substrate-free ZrO2 film 6 cation layers thick, cut parallel to the (100) plane of the antipolar Pbca crystal, indexed with a = 10.1 Å, b = 5.3 Å, c = 5.1 Å, clean slab biaxially strained by -1.5% | one-shot HSE06 on r2SCAN+rVV10 orbitals and geometries (remark: not checked against measurements; the k-mesh can miss a band edge) | average ionization potential of the two surfaces 8.12 eV | χ (mean of both faces) 2.75 eV | calculated energy band gap (counting any surface states) 5.37 eV
free-standing (101) slab of polar orthorhombic (Pca21) HfO2 with 8 cation layers, polar along c, each face carrying 1 × 2 F in place of 1 O per 36 Å² | r2SCAN+rVV10 (remark: not checked against measurements; it may have no barrier to the lower form; only metastable; the k-mesh can miss a band edge) | ionization energy (IE) of the surface toward which the polarization points 6.37 eV | IP on the negative side of the polarization 8.72 eV | P+ surface electron affinity 3.00 eV | EA of the negatively polarized surface 5.35 eV | calculated energy band gap (counting any surface states) 3.37 eV
free-standing Hf0.5Zr0.5O2 slab (parent phase: tetragonal P42/nmc, orientation: (110), cation layers: 6), indices defined for lattice constants 3.6, 3.6, 5.2 Å, hafnium and zirconium occupying alternate planes, double-sided adsorption with 1 NH3 per side in a 26 Å² cell | one-shot HSE06 on r2SCAN+rVV10 orbitals and geometries (remark: not checked against measurements; it may have no barrier to the lower form; sensitive to the arrangement of H; only metastable; the k-mesh can miss a band edge) | average ionization potential of the two surfaces 7.01 eV | χ (mean of both faces) 1.63 eV | calculated energy band gap (counting any surface states) 5.38 eV
I41/amd TiO2 (anatase) as a freestanding (110) slab 6 cation layers thick, pristine surface | r2SCAN+rVV10 (remark: the same calculation in HSE06 missed its lab check; the k-mesh can miss a band edge) | ionization energy from the bulk VBM averaged over both surfaces 7.17 eV
a free-standing (10-10) film of 6 cation layers cut from wurtzite (P63mc) GaN, 2×1 cell, with 3 H2O taken up on each face per 33 Å² cell | one-shot HSE06 on r2SCAN+rVV10 orbitals and geometries (remark: this method missed its lab check; some molecules are loosely bound and turn easily; sensitive to the arrangement of H; the k-mesh can miss a band edge) | ionization energy from the bulk VBM averaged over both surfaces 6.88 eV
isolated AlN(0001) slab of 10 cation planes built from the P6_3mc wurtzite phase, (2×2) cell, F⁻(ads) on the + face, H⁺(ads) on the − face, 3 of each per 33 Å² | r2SCAN+rVV10 (remark: not checked against measurements; sensitive to the arrangement of H; the k-mesh can miss a band edge) | ionization energy (IE) of the surface toward which the polarization points 9.29 eV | IP on the negative side of the polarization 2.78 eV | P+ surface electron affinity 7.30 eV | EA of the negatively polarized surface 0.78 eV | calculated energy band gap (counting any surface states) 2.00 eV
unsupported (-111) nanosheet comprising 6 cationic layers of m-HfO2 (P21/c), bare, doped with 1 Ta for Hf and 1 N for O per 44 Å² cell, dopants in the middle layers | r2SCAN+rVV10 (remark: not checked against measurements; the k-mesh can miss a band edge) | ionisation energy on the higher-vacuum-level side 6.85 eV | surface ionization potential on the side where the vacuum level lies lower 6.69 eV | electron affinity χ on the side with the higher vacuum level 3.05 eV | depth of the conduction band minimum below the lower of the two surface vacuum levels 2.89 eV | calculated energy band gap (counting any surface states) 3.80 eV
free-standing GeO2(101) thin film (rutile, P42/mnm, 6 cation layers), 2 by 1 cell, each surface having taken up 5 H2O for every 46 Å² | r2SCAN+rVV10 (remark: not checked against measurements; some molecules are loosely bound and turn easily; sensitive to the arrangement of H; the k-mesh can miss a band edge) | average ionization potential of the two surfaces 7.04 eV | χ (mean of both faces) 4.13 eV | calculated energy band gap (counting any surface states) 2.91 eV